First-principles data

We ran OFR2 on NbMnRuAl [F-43m] and found that its net moment is 0.2 μB per atom. We ran r2SCAN+D3(BJ) on a 2D sheet of VSCl [C2/m] (2-layer stack) and found that its net moment is 0.7 μB per atom.